Sc2Co5GeB2 (space group P4/mbm)
functional: DFT-r2SCAN
net magnetization: 0.11 T
spin polarization at EF: 51 %

Y4InGa (space group P21/m)
functional: DFT-r2SCAN
net magnetization: 0.13 T
spin polarization at EF: 44 %

FeRh3Ga2 (space group P4/mmm)
functional: DFT-r2SCAN
net magnetization: 0.63 T
spin polarization at EF: -48 %

ScHfZnAl (space group P4mm)
functional: DFT-r2SCAN
net magnetization: 0.022 T
spin polarization at EF: 25 %

Pu3PN3 (space group R-3)
functional: DFT-r2SCAN
net magnetization: 1.09 T

Mn3Fe2Ti(PO4)6 (space group P1)
functional: r²SCAN+U
net magnetization: 0.30 T

Co3TeO8 (space group C2/c)
functional: r²SCAN+U+rVV10
net magnetization: 0.092 T

La3GaSb (space group P21/m)
functional: r²SCAN+rVV10
net magnetization: 0.11 T
spin polarization at EF: 23 %

KCuMn2Br8 (space group P-3)
functional: r²SCAN+U+rVV10
net magnetization: 0.27 T
spin polarization at EF: 100 %

C14H10N2O6V (space group P-1)
functional: r²SCAN+rVV10
net magnetization: 0.035 T

Mn5Fe5C4 (space group P1)
functional: DFT-r2SCAN
net magnetization: 2.09 T
spin polarization at EF: 1 %

RbCuPuCl5 (space group C2/c)
functional: r²SCAN+U
net magnetization: 0.24 T

Sc6Mg2CN (space group Fm-3m)
functional: DFT-r2SCAN
net magnetization: 0.088 T
spin polarization at EF: -55 %

KYPaS4 (space group Imma)
functional: r²SCAN+rVV10
net magnetization: 0.056 T

Ti10Ga6N (space group P-31m)
functional: DFT-r2SCAN
net magnetization: 0.16 T
spin polarization at EF: 2 %

tetragonal Mn2NiGa (space group I-4m2)
functional: DFT-r2SCAN
net magnetization: 0.14 T
spin polarization at EF: -8 %